Simulation summary

## orthorhombic Ga3AlAs4 (space group Amm2, orthorhombic), neutral point defect V_{As} (next to 2 Al and 2 Ga), 32-atom cell
GGA-PBEsol results
remark: doubtful
net spin moment of the cell: 0.221 μB
largest spin moment on one atom: 0.024 μB

## monoclinic GeSi2O6 (space group C2, monoclinic), vanadium incorporated on the Ge sublattice, 1 in 4
GGA-PBEsol results
net spin moment of the cell: 1 μB
largest spin moment on one atom: 0.901 μB

## orthorhombic Cd4S3Se (space group Pmm2, orthorhombic), point defect Mn_{Cd} (next to 4 S), 1 in 16
r2SCAN meta-GGA results
net spin moment of the cell: 5 μB
largest spin moment on one atom: 4.244 μB

## orthorhombic MgCd3HgTe5 (space group Imm2, orthorhombic), neutral point defect V_{Cd} (site 2 of 3), 30-atom cell
r2SCAN+D3(BJ)-ATM results
remark: doubtful: the moment doesn't fit the electron count, so bands are partly filled on this k-mesh
net spin moment of the cell: 1.19 μB
largest spin moment on one atom: 0.119 μB

## Zn2Cd3S4Te (space group I-4m2), neutral Cd vacancy (next to 4 S), 30-atom cell
GGA-PBEsol results
remark: doubtful
net spin moment of the cell: 0.370 μB
largest spin moment on one atom: 0.045 μB

## tetragonal CdFe2O4 (space group I4_1/amd, tetragonal), point defect Cr_{Fe}, 1 in 8
DFT-LDA results
remark: doubtful: the moment doesn't fit the electron count, so bands are partly filled on this k-mesh
net spin moment of the cell: 2.282 μB
largest spin moment on one atom: 3.669 μB

## montroydite (HgO) (space group Pnma), N substituting for O, 1 in 16
r2SCAN+D3(BJ) results
net spin moment of the cell: 1 μB
largest spin moment on one atom: 0.656 μB

## trigonal SnSi4C5 (space group P3m1, trigonal), neutral point defect V_{Si} (site 1 of 4), 30-atom cell
GGA-PBEsol results
remark: doubtful: the moment doesn't fit the electron count, so bands are partly filled on this k-mesh
net spin moment of the cell: 1.267 μB
largest spin moment on one atom: 0.238 μB

## AlN (space group Fm-3m), C substituting for N, 12.5% C
GGA-PBEsol results
remark: doubtful
net spin moment of the cell: 0.160 μB
largest spin moment on one atom: 0.057 μB

## alpha-Sr3P2O8, point defect F_{O} (2-fold site), 12.5% F
GGA-PBEsol results
net spin moment of the cell: 1 μB
largest spin moment on one atom: 0.257 μB

## trigonal HfSnS4 (space group P3m1, trigonal), point defect Cl_{S} (site 3 of 4), 1 in 16
rev-vdW-DF2 results
remark: doubtful
net spin moment of the cell: 0.328 μB
largest spin moment on one atom: 0.056 μB

## Ga4TeSeS2 (space group P3m1), neutral Te-on-Ga antisite (site 4 of 4), 32-atom cell
DFT-LDA results
remark: doubtful: the moment doesn't fit the electron count, so bands are partly filled on this k-mesh
net spin moment of the cell: 0.549 μB
largest spin moment on one atom: 0.167 μB

## monoclinic Y2GeSiO7 (space group Cm, monoclinic), point defect F_{O} (site 5 of 5), 1 in 21
DFT-LDA results
net spin moment of the cell: 1 μB
largest spin moment on one atom: 0.521 μB

## rhombohedral LaAgF4 (space group R-3m, rhombohedral), neutral point defect V_{Ag}, 24-atom cell
GGA-PBE results
remark: doubtful
net spin moment of the cell: 1 μB
largest spin moment on one atom: 0.219 μB

## V2MoO8, point defect Sn_{V} (site 2 of 2) in a sheet, 1 in 6
GGA-PBE results
net spin moment of the cell: 1 μB
largest spin moment on one atom: 0.805 μB

## orthorhombic NaAlI4 (space group Pnma, orthorhombic), point defect Mg_{Na}, 1 in 4
r2SCAN meta-GGA results
net spin moment of the cell: 1.001 μB
largest spin moment on one atom: 0.199 μB